DFT results

* Al2 Ga1 In1 O6 (Cm, No. 8): r2SCAN directionally averaged hole effective mass (harmonic mean) 3.294 m_0